Simulation summary

formula & symmetry & case & theory & magnetization M [μB per atom] \\
\hline
TaMnCo$_2$ & P4/mmm, tetragonal & ↑↑↓ spin order & DFT-PBEsol & 0.17 \\